| Compound | Space group | Theory | Remark | Mixing energy relative to Fe and Mn in the Fm-3m structure [meV per atom] |
|---|---|---|---|---|
| MnFe3 | Pm-3m | RPA@r2SCAN | doubtful | -4.795 |